Simulation summary

Compound  Case  Theory  Remark  Distance from Hf to its nearest bonded N neighbour [Å]  Largest bonded Hf–N distance [Å]  Closest Hf–O contact distance to the surface [Å]  Length of the longest bond from hafnium to surface oxygen [Å]  Height relative to the topmost heavy atom of the surface before adsorption [Å]
a-HfO2 functionalized with OH at 6.7 groups/nm²  Hf atom (in C6H18HfN3; bonded to 3 N, and to 2 O of the surface) of the adsorbed product of the step O-H* + Hf(NMe2)4 → O-Hf(NMe2)3* + HNMe2, surface coverage 0.84 nm⁻²  r²SCAN+rVV10  one small patch, and a learned potential made the glass; the product may have lower forms  2.04  2.25  1.88  2.22  0.2